Crystal & Case & Method & Remark & Result \\
\hline
(101)-oriented alpha-cristobalite SiO$_2$ with a silanol number of 4.9 OH/nm2 (all single silanols) & reaction O-Sn(NMe2)3* + H2S → O-Sn(NMe2)2(SH)* + HNMe2 (co-reactant's ligand exchange; following O-H* + Sn(NMe2)4 → O-Sn(NMe2)3* + HNMe2; the grafted Sn is bonded to one O of the surface), calculated in a cell of 1.63 square nanometers & transition-state theory on HSE06-D3(BJ)//r2SCAN+rVV10 with a ωB97M-V cluster correction & r2SCAN+rVV10 missed its lab check on barriers & common logarithm of the barrier-crossing rate constant in s⁻¹, starting from an intermediate, T = 300 °C 10.4; common logarithm of the barrier-crossing rate constant in s⁻¹, starting from an intermediate, T = 400 °C 10.7 \\
hydrogen-terminated (100) surface of Si$_{0.5}$Ge$_{0.5}$ (2×1 reconstruction, one H per dimer atom) & reaction Si-H* + AlCl3 → Si-AlCl2* + HCl (ligand exchange on a hydrogen-ended surface), cell cross-section 1.22 nm² parallel to the surface & transition-state theory on ωB97M-V//r2SCAN+rVV10 with a CCSD(T) cluster correction & not checked against measurements; one random arrangement of the alloy; the products lie above the transition state & log10 k (s⁻¹) for barrier crossing from the adsorbed state, 300 °C -1.3; log10 k (s⁻¹) for barrier crossing from the adsorbed state, 400 °C 0.8 \\
β-Si$_3$N$_4$(0001) functionalized with 6.0 OH and 6.0 NH per square nanometer & reaction O-H* + InMe3 → O-InMe2* + CH4 (first ligand exchange), calculated in a cell of 1.50 square nanometers & transition-state theory on HSE06-D3(BJ)//r2SCAN+rVV10 with a CCSD(T) cluster correction & r2SCAN+rVV10 missed its lab check on barriers & log10 k for the surface reaction of the adsorbed reactant (k in s⁻¹, 300 °C) 7.3; log10 k for the surface reaction of the adsorbed reactant (k in s⁻¹, 400 °C) 8.2 \\
mono-F-terminated Si(100)-(2×1) (one F bonded to each dimer atom) & etch step (*Si)GeF3 → *SiF + GeF2(g) (GeF2 leaving; once the site has reacted with 2 F2; Ge in place of the reacting Si atom), simulation cell with a 1.18 nm² cross-section parallel to the surface & transition-state theory on ωB97M-V//r2SCAN+rVV10 & r2SCAN+rVV10 missed its lab check on barriers & log10 of the rate constant for crossing the barrier (in s⁻¹) at 25 °C -7.0; log10 of the rate constant for crossing the barrier (in s⁻¹) at 250 °C 1.6; log10 of the rate constant for crossing the barrier (in s⁻¹) at 600 °C 6.2 \\
otherwise unpassivated InP(110) surface & reaction AsH2C(CH3)3(g) + CH3* → AsHC(CH3)3* + CH4(g) (exchange with a surface group; the molecule's H atom bonds to the surface group's C atom, and the rest of the molecule stays on the surface) at a surface In atom, H on an adjacent P, 1.47 nm² surface cell & transition-state theory on r2SCAN+rVV10 & not checked against measurements & log10 k (s⁻¹) for barrier crossing from the adsorbed state, 400 °C 4.9; log10 k (s⁻¹) for barrier crossing from the adsorbed state, 550 °C 6.2; log10 k (s⁻¹) for barrier crossing from the adsorbed state, 700 °C 7.1 \\
hydroxylated α-Al2O3(0001), with 15.3 bridging OH per nm² & reaction O-H* + B(OiPr)3 → O-B(OiPr)2* + iPrOH (first ligand exchange), 1.37 nm² cell & transition-state theory on rev-vdW-DF2//r2SCAN+rVV10 & r2SCAN+rVV10 missed its lab check on barriers; a higher saddle may lie on the way; a lower path may exist & log10 k for the surface reaction of the adsorbed reactant (k in s⁻¹, 100 °C) -4.0; log10 k for the surface reaction of the adsorbed reactant (k in s⁻¹, 200 °C) -0.4; log10 k for the surface reaction of the adsorbed reactant (k in s⁻¹, 300 °C) 1.9; log10 k for the surface reaction of the adsorbed reactant (k in s⁻¹, 400 °C) 3.5 \\